DFT results

Calculations on YRhTe (space group Pnma) with GGA-PBE yield a formation energy of -1.0 eV/atom.
With r²SCAN, we obtain for Ti4CoGeSb2 (space group I4/mcm) (no spin) a formation energy of -0.5 eV/atom.
Calculations on Hg4OF2 (space group Fdd2) with r2SCAN+rVV10 yield a magnetization M of 0.0 μ_B/atom.
With GGA-PBE, we obtain for ScNi2Al (space group Fm-3m) a formation energy of -0.6 eV/atom.